silicon-doped InAlP2 (P-4m2) containing 6.8×10²⁰ cm⁻³ of substitutional Si_Al (6.25% of that sublattice), ordered alloy, periodically repeated neutral dopants, lattice constants fixed at the undoped r2SCAN values, no SOC | DFT-r2SCAN (remark: not checked against measurements) | Γ→Z conduction valley energy at fraction 0.21 relative to the conduction band edge (undoped host): 0.133 eV | Δ(E_valley − E_CBM) on doping for the conduction valley at fraction 0.21 from Γ toward Z: -0.040 eV | E_c(R) − E_CBM in the undoped host: 0.264 eV | doped-minus-undoped energy of the conduction valley at R relative to the conduction band edge: -0.010 eV